With rVV10, we obtain for PtS₆SnV (Cm) a length of lattice vector a of 12.63 angstrom, a cell length b of 3.575 angstrom and a c of 8.282 angstrom. Calculations on STe₃Ti₂ (Pm) with r2SCAN+D3(BJ) yield a length of lattice vector a of 6.358 angstrom, a cell length b of 3.674 angstrom and a c of 6.551 angstrom. With DFT (r2SCAN), we obtain for Al substituting for Ag in chalcopyrite AGS (I4̄2d) (1/8 substitution) a length of lattice vector a of 5.769 angstrom, a c of 10.43 angstrom, an average nearest-neighbor distance at the 4-coordinate dopant site of 2.283 angstrom and a change in cell volume per atom of 0.811 %. With DFT (r2SCAN), we obtain for Cr substituting for W in a sheet of MoTe₄W (1/6 substitution) a length of lattice vector a of 3.557 angstrom, a cell length b of 6.162 angstrom, a distance between the outermost atomic planes of 3.604 angstrom, an average nearest-neighbor distance at the 6-coordinate dopant site of 2.645 angstrom and a relative variation of the area per atom of -0.293 %. With DFT (r2SCAN), we obtain for Co₆FeGe (P6̄m2) a length of lattice vector a of 5.008 angstrom and a c of 4.102 angstrom. With DFT (r2SCAN), we obtain for Ge substituting for S in chalcopyrite CuInS2 (I-42d) (1 in 16) a length of lattice vector a of 5.530 angstrom, a c of 11.19 angstrom, an average nearest-neighbor distance at the 4-coordinate dopant site of 2.514 angstrom and a change in cell volume per atom of 0.832 %. With DFT (r2SCAN), we obtain for Co₂La₂Mg (P4/mbm) a length of lattice vector a of 7.391 angstrom and a c of 4.082 angstrom. With DFT (r2SCAN), we obtain for Ge substituting for P in Ag₂HPS₄ (P1) (1/4 substitution) a length of lattice vector a of 5.609 angstrom, a cell length b of 5.585 angstrom, a c of 6.383 angstrom, an average nearest-neighbor distance at the 4-coordinate dopant site of 2.229 angstrom and a change in cell volume per atom of 1.569 %. With hybrid DFT (HSE06), we obtain for Se₄SnTl₂Zn (I4̄2m) a length of lattice vector a of 8.197 angstrom, a c of 6.681 angstrom, a calculated density of 6.723 g/cm³, a mean nearest-neighbor separation of 2.731 angstrom and a shortest interatomic distance d_min of 2.524 angstrom. With DFT (r2SCAN), we obtain for AuCuGa₂O₄ (P6̄m2) a length of lattice vector a of 2.986 angstrom and a c of 11.88 angstrom. Calculations on SrRuNiO6 (P312) with DFT (r2SCAN) yield a length of lattice vector a of 4.997 angstrom, a c of 5.376 angstrom, a calculated density of 4.905 g/cm³, a mean nearest-neighbor separation of 1.932 angstrom and a shortest interatomic distance d_min of 1.852 angstrom. With DFT-PBEsol, we obtain for Ga substituting for Pb (site 2 of 3) in Pb4SSe3 (Imm2) (1 in 16) a length of lattice vector a of 6.010 angstrom, a cell length b of 12.02 angstrom, a c of 6.068 angstrom, an average nearest-neighbor distance at the 6-coordinate dopant site of 2.902 angstrom and a change in cell volume per atom of -1.331 %. Calculations on Au substituting for vanadium in scheelite-type yttrium vanadate (1/4 substitution) with DFT (r2SCAN) yield a length of lattice vector a of 5.114 angstrom, a c of 11.14 angstrom, an average nearest-neighbor distance at the 4-coordinate dopant site of 1.944 angstrom and a change in cell volume per atom of 2.617 %. With DFT (r2SCAN), we obtain for CoHfRhSc (F4̄3m) a length of lattice vector a of 6.408 angstrom, a calculated density of 9.726 g/cm³, a mean nearest-neighbor separation of 2.775 angstrom and a shortest interatomic distance d_min of 2.775 angstrom. Calculations on FeTe₂Y₆ (P6̄2m) with DFT (r2SCAN) yield a length of lattice vector a of 8.336 angstrom and a c of 4.087 angstrom. With DFT (r2SCAN), we obtain for CsHgNaTe₂ (C2/m) a length of lattice vector a of 7.104 angstrom, a cell length b of 16.26 angstrom and a c of 6.990 angstrom. Calculations on Zn substituting for Ni (next to 6 Co and 6 Ni) in Co₃Cu₄Ni₃ (P3m1) (x_Zn = 16.7%) with DFT (r2SCAN) yield a length of lattice vector a of 2.492 angstrom, a c of 20.57 angstrom, an average nearest-neighbor distance at the 12-coordinate dopant site of 2.546 angstrom and a change in cell volume per atom of 1.323 %. With hybrid DFT (HSE06), we obtain for Ge substituting for S (site 2 of 3) in silver orthothiophosphate (Pmn2₁) (1/16 substitution) a length of lattice vector a of 7.499 angstrom, a cell length b of 7.044 angstrom, a c of 6.625 angstrom, an average distance from the dopant atom to the nearest neighboring atom of 2.449 angstrom and a change in cell volume per atom of -0.541 %. With DFT (r2SCAN), we obtain for Bi substituting for Mo (11-fold site) in MoAl4 (Cm) (1 in 6) a length of lattice vector a of 5.330 angstrom, a cell length b of 17.99 angstrom, a c of 5.256 angstrom, an average nearest-neighbor distance at the 11-coordinate dopant site of 3.001 angstrom and a change in cell volume per atom of 4.465 %. With DFT (r2SCAN), we obtain for Zn substituting for Al in Mg2AgAlTe4 (I-42m) (1 in 5) a length of lattice vector a of 6.427 angstrom, a c of 12.48 angstrom, an average nearest-neighbor distance at the 4-coordinate dopant site of 2.645 angstrom and a change in cell volume per atom of -0.180 %. With DFT (r2SCAN), we obtain for P substituting for Se (5-fold site) in barium triselenide (Cmcm) (1/24 substitution) a length of lattice vector a of 8.404 angstrom, a cell length b of 10.80 angstrom, a c of 6.041 angstrom, an average distance from the dopant atom to the nearest neighboring atom of 2.193 angstrom and a change in cell volume per atom of -0.128 %. Calculations on Be substituting for Si in InSiTe₃ (P3̄1m) (1/6 substitution) with r2SCAN+D3(BJ) yield a length of lattice vector a of 7.052 angstrom, a c of 7.084 angstrom, an average nearest-neighbor distance at the 4-coordinate dopant site of 2.348 angstrom and a change in cell volume per atom of -2.477 %. With DFT (r2SCAN), we obtain for La substituting for Sr in B₂CoO₆Sr₂ (C2/m) (1/6 substitution) (remark: not the ground state) a length of lattice vector a of 9.204 angstrom, a cell length b of 5.098 angstrom, a c of 6.071 angstrom, an average nearest-neighbor distance at the 9-coordinate dopant site of 2.587 angstrom and a change in cell volume per atom of 0.898 %. Calculations on YScSe2 (R3m) with DFT (r2SCAN) yield a length of lattice vector a of 3.877 angstrom and a c of 20.55 angstrom. With DFT (r2SCAN), we obtain for AuBa₈N₂ (C2/m) a length of lattice vector a of 15.97 angstrom, a cell length b of 10.16 angstrom, a c of 7.464 angstrom and an angle β between the conventional lattice vectors a and c of 92.64 deg. With DFT-PBEsol, we obtain for GeMnSc (P4/nmm) a length of lattice vector a of 3.786 angstrom and a c of 6.719 angstrom. Calculations on Mg₃O₇Zn₄ (C2/m) with DFT (r2SCAN) yield a length of lattice vector a of 13.06 angstrom, a cell length b of 3.004 angstrom and a c of 7.338 angstrom. With DFT (r2SCAN), we obtain for Se substituting for O in BiO₆SbZn₂ (R3̄) (1/18 substitution) a length of lattice vector a of 5.360 angstrom, a c of 16.95 angstrom, an average nearest-neighbor distance at the 2-coordinate dopant site of 2.590 angstrom and a change in cell volume per atom of 6.485 %. Calculations on Co₂Ni₅Pd₄ (C2/m) with DFT (r2SCAN) yield a length of lattice vector a of 13.09 angstrom, a cell length b of 3.690 angstrom, a c of 5.838 angstrom, a calculated density of 10.26 g/cm³, a mean nearest-neighbor separation of 2.484 angstrom and an angle β between the conventional lattice vectors a and c of 105.9 deg. Calculations on Au substituting for Ru in Ga₃Rh₂Ru (P3̄m1) (x_Au = 16.7%) with DFT (r2SCAN) yield a length of lattice vector a of 4.255 angstrom, a c of 10.43 angstrom, an average nearest-neighbor distance at the 8-coordinate dopant site of 2.709 angstrom and a change in cell volume per atom of 1.200 %. With DFT (r2SCAN), we obtain for In4PAs2Sb (P1) a length of lattice vector a of 4.356 angstrom, a cell length b of 7.562 angstrom and a c of 7.567 angstrom. With DFT (r2SCAN), we obtain for As₃Mg₄ (I4̄3d) a length of lattice vector a of 8.155 angstrom.